Task: estimate the ωB97M-V/SMD//B3LYP-D4 result for the aqueous cleavage of the Ga-O bond of Ga(OH)2(H2O)-OZn(OH)(H2O)2 (a cluster model of an oxide of In, Ga, Zn or Sn, such as IGZO or ITO) by oxalic acid (3 extra explicit H2O, [etchant] = 1 M, incoming ligand coordinates to the metal first) (remark: this method missed its lab check; no saddle was found, so a constrained structure stands in for it; includes the metal's uptake of water; the metal may hold too few waters; forms with a further bridge, which can be much lower, were left out).
Answer: electronic energy of the second transition state relative to the separated reactants (Ga-O forms) -107.3 kJ/mol and electronic energy of the fourth transition state relative to the separated reactants (Ga-O breaks) -103.0 kJ/mol

Q: What does r2SCAN+rVV10 give for tetragonal (P42/nmc) ZrO2 with Y on 6.25% of the cation sites and Nb on 6.25% of the cation sites (stress-free, one quasi-random Zr28Y2Nb2O64 cell) (remark: not checked against measurements)?
A: The mean optical permittivity is 5.11.

Q: What does r2SCAN+rVV10 give for the reaction MoOCl4 → MoOCl4* (between the inhibitors) at a full inhibitor layer of butanal (bound by butanal → C4H7O* + ½ H2; 5.9 per nm²), less one molecule per cell, on clean (110) facet of Mo (1.54 nm² surface unit cell) (remark: not checked against measurements; the top may be a constrained point on the way into the layer)?
A: The transition-state energy (relative to the separated reactants) is -1.28 eV.

Task: estimate the r2SCAN-D4//ωB97X-D3(BJ) result for AlBr → Al + Br (gas phase) (remark: not checked against measurements).
Answer: bond dissociation energy at 0 K 4.49 eV